Computed values

crystal & symmetry & theory & remark & result \\
\hline
orthorhombic BaCuSn$_2$ & Cmcm & r²SCAN+rVV10 & - & volume per atom 26.9 Å³/atom \\
antifluorite Ca$_2$Si & - & a calculation of effective masses (r²SCAN on HSE06's structure, without spin-orbit coupling) & - & energy separation between the VBM and the opposite-spin valence band edge 0.00 eV; mean m* of the heavier charge carrier (r²SCAN) 2.21 m_e \\
cubic Cs$_2$Ca$_2$W$_3$O$_{12}$ & P2$_1$3 & HSE & - & calculated minimum direct band gap 6.25 eV \\
orthorhombic ThGe$_2$ & Cmcm & r²SCAN, for the best-conducting or the mean polarisation & above a zero of ε1 at 2.50 eV that is too damped to count & energy ħω_pl of the lowest plasma resonance (highest-conductivity or mean polarisation) 15.36 eV \\